First-principles data

[the Bethe-Salpeter equation for an X-ray absorption spectrum (on r2SCAN's bands)] NOCl [P21/c]: cross-section at the first peak of the N K edge by the Bethe-Salpeter equation = 14.24 Mb